Computed values

compound; symmetry; system; functional; computed band gap [eV]
monoclinic Hf4CN3; #12; biaxially strained by +3% in the (001) plane; optB88-vdW; 0.0
tetragonal RbSr3AsSe2; #123; biaxially strained by -2% in the (001) plane; r2SCAN; 0.0